At the HSE06 with spin–orbit coupling level, Ge/MgS on Ge(110) shows a hole barrier from the first layer into the second of 3.32 eV, a computed first layer's gap of 0.716 eV and a computed second layer's gap of 4.53 eV.
According to r2SCAN+rVV10 with HSE06 band edges, BaSnO₃(110) contacted by Pd₅B₂(111̄) (remark: this method failed a lab check: a barrier's change between two metals on one substrate) has an electron barrier of -0.406 eV and a hole barrier of 2.99 eV.
At the r2SCAN+rVV10 level, Cmcm BaPd(010) on Fd-3m HfW2(111), fit 2 shows a work of separation of 2.46 J/m², a shortest distance across of 2.71 Å and a contact potential of -2.96 eV.
According to r2SCAN+rVV10, BaAl₂Te₄(100) with a Ba₃P₂O₈(011̄5) overlayer has a work of separation of 0.456 J/m², a shortest distance across of 2.60 Å and an interface dipole of -1.25 eV.
At the r2SCAN+rVV10 level, ZnTe(100) with a Fe(100) overlayer, lattice match 2 shows a shortest distance across of 2.46 Å and an interface dipole of -0.717 eV.
According to r2SCAN+rVV10, the Sr-terminated orthorhombic perovskite-structured SrHfO₃(101)–Rh(001) interface (remark: this method failed a lab check: a work of adhesion's change between two substrates) has a work of separation of 1.43 J/m², a work of adhesion (at most twice the metal's surface energy) of 1.43 J/m² and a contact angle of 122 degrees.
According to r2SCAN+rVV10, ZrC(100) with an Au(100) overlayer has a work of separation of 2.45 J/m², a shortest distance across of 2.15 Å and a contact potential of 1.01 eV.
At the r2SCAN+rVV10 with HSE06 band edges level, the HfO₂(101) (tetragonal zirconia type)–Nb(110) interface shows an electron barrier of 1.88 eV.
At the r2SCAN+rVV10 level, Pm-3m CoGa(110) on Fm-3m NaCl(100) (remark: this method failed a lab check: work of separation) shows a work of separation of 0.303 J/m².
According to HSE06 with spin–orbit coupling, the interface of InGaAs (In content 93.75%) with AlGaSb (Al content 25%) grown on InAs(001) has an electron barrier from the first layer into the second of 1.11 eV, a hole barrier from the first layer into the second of -0.493 eV, a computed first layer's gap of 0.277 eV and a computed second layer's gap of 0.898 eV.
According to r2SCAN+rVV10, InBi(001) with a TaS₂(0001) overlayer has a work of separation of 0.423 J/m², a shortest distance across of 2.99 Å and a contact potential of 1.69 eV.
According to r2SCAN+rVV10 with HSE06 band edges, monoclinic HfO₂(111) contacted by NiB(110) (remark: this method failed a lab check: a barrier's change between two metals on one substrate) has an electron barrier of 1.79 eV and a hole barrier of 3.87 eV.
At the r2SCAN+rVV10 level, cubic GaN(100) with a BeO(112̄0) overlayer, lattice match 2 shows a work of separation of 2.86 J/m², a shortest distance across of 1.69 Å and an interface dipole of 1.31 eV.
At the r2SCAN+rVV10 with HSE06 band edges level, the MgBr₂(0001)/GaAs(111)A heterojunction, lattice match 2 shows a valence offset (film less substrate) of -3.87 eV and a conduction offset (film less substrate) of 0.285 eV.
According to r2SCAN+rVV10, a Bi₂Te₂S/Sb₂Te₃ van der Waals heterostructure has a binding energy of 14.8 meV/Å², a spacing of 3.58 Å and an interface dipole of 0.0208 eV.
According to r2SCAN+rVV10, cubic GaN(111)B with a ZnO(0001)A overlayer, lattice match 2 has a work of separation of 4.46 J/m², a shortest distance across of 1.90 Å and an interface dipole of -0.837 eV.
At the r2SCAN+rVV10 with HSE06 band edges level, the Li₃P(101̄0)/SiO₂(100) [P4₃2₁2] heterojunction shows a valence offset (film less substrate) of 4.39 eV and a conduction offset (film less substrate) of -1.92 eV.
At the r2SCAN meta-GGA level, TiNb₃V₈B₈C₄ (space group Cmmm, no. 65) shows a bulk modulus of 286 GPa.
According to r2SCAN+rVV10, the wurtzite-structured BeO(101̄0)–Pd(001) interface (remark: this method failed a lab check: a work of adhesion's change between two substrates) has a work of separation of 0.950 J/m², a work of adhesion (at most twice the metal's surface energy) of 0.955 J/m² and a contact angle of 123 degrees.
At the r2SCAN+rVV10 level, ZnGa₂O₄(110) with a ZnAl₂O₄(110) overlayer shows a work of separation of 4.21 J/m², a shortest distance across of 1.92 Å and an interface dipole of 0.113 eV.
According to r2SCAN+rVV10, TaC(100) with a K(110) overlayer has a work of separation of 0.675 J/m², a shortest distance across of 2.97 Å and a contact potential of -1.16 eV.
At the r2SCAN+rVV10 level, SrCN₂(011̄2) with a ZrOS(110) overlayer shows a work of separation of 1.32 J/m², a shortest distance across of 2.26 Å and an interface dipole of 2.40 eV.
According to an optimally tuned hybrid (PBE-based), NH4NaLi2Lu3Be2F17 (space group R3) has a tuned share of exact exchange at short range of 46.0 % and a spread of the Wannier function that it's tuned on of 0.59 Å².
At the r2SCAN+rVV10 with HSE06 band edges level, the SrS(100)/SrZn₂As₂(101̄1) heterojunction shows a valence offset (film less substrate) of -2.12 eV and a conduction offset (film less substrate) of 0.207 eV.
According to r2SCAN+rVV10, ZnIn₂Te₄(001) with a NaF(100) overlayer, lattice match 2 has a work of separation of 0.341 J/m², a shortest distance across of 2.21 Å and an interface dipole of -1.21 eV.
At the r2SCAN+rVV10 level, hexagonal CdS(112̄0) with a ZnTe(110) overlayer, lattice match 2 shows a work of separation of 0.320 J/m², a shortest distance across of 2.32 Å and an interface dipole of -0.161 eV.
At the r2SCAN+rVV10 level, a ZnPS₃/In2Se3-oct van der Waals heterostructure shows a binding energy of 12.8 meV/Å², a spacing of 3.50 Å and an interface dipole of -0.0788 eV.
According to r2SCAN+rVV10, Se(101̄0) with a CaSe(100) overlayer has a work of separation of 0.391 J/m², a shortest distance across of 3.07 Å and an interface dipole of -0.237 eV.
According to HSE06 with spin–orbit coupling, In0.75Ga0.25As0.8125Sb0.1875/In0.25Al0.75As0.1875Sb0.8125 on InAs(001) has an electron barrier from the first layer into the second of 1.28 eV, a hole barrier from the first layer into the second of -0.0613 eV, a computed first layer's gap of 0.164 eV and a computed second layer's gap of 1.38 eV.
According to HSE06 with spin–orbit coupling, GaAs0.5P0.5/MgS on Ge(110) has a hole barrier from the first layer into the second of 2.51 eV, a computed first layer's gap of 1.64 eV and a computed second layer's gap of 4.53 eV.
At the r2SCAN+rVV10 level, HgCdO₂(010) with a Ta₂C(011̄1) overlayer (remark: this method failed a lab check: work of separation) shows a work of separation of 4.91 J/m².
According to r2SCAN+rVV10, ScTaO₄(111̄) with a monoclinic HfO₂(111̄) overlayer has a work of separation of 2.23 J/m², a shortest distance across of 1.99 Å and an interface dipole of -0.0382 eV.